Crystal; System; Theory; Remark; Kinetic energy of the AlF along the normal (at 62.06 fs) [eV]; Kinetic energy of the AlF along the normal (at 76.72 fs) [eV]
amorphous Al₂O₃ with fluorine, reconstructed; recoil ejection of AlF from the surface, kick along the outward normal to the group AlF as a whole, which has 3 Al-O bonds to the surface and whose Al lies 1.40 Å below the highest atom, 1.11 nm² cell at 0 K, one trajectory after a recoil of 18.28 eV; r²SCAN molecular dynamics; a learned potential made the glass; 2.98; 2.47